Calculated properties

At the HISS level, substitutional Mg on an Hf site near the amorphous HfO2/amorphous SiO2 interface (at a depth of 0.2 Å in amorphous SiO2 from interface 2, 7-fold coordinated by O) (remark: one site in one model; a metastable level in HSE06; not converged with the cell's size; the same calculation in HSE06 missed its lab check) shows a (-1/-2) charge transition level above the VBM of amorphous HfO2 of 1.25 eV.